Calculated properties

1. the reaction acac* + O* → CH3C(O)CHC(CH2)O* + OH* on Ru(10-15), acac: acetylacetonate: harmonic transition-state theory on rev-vdW-DF2 (remark: this method missed its lab check on barriers) log10 k_fwd (s⁻¹ per site, unit coverages) at 200 °C -0.7, log10 k_fwd (s⁻¹ per site, unit coverages) at 300 °C 1.6, log10 k_fwd (s⁻¹ per site, unit coverages) at 400 °C 3.2, log10 k_b (s⁻¹ per site, unit coverages) at 300 °C 2.3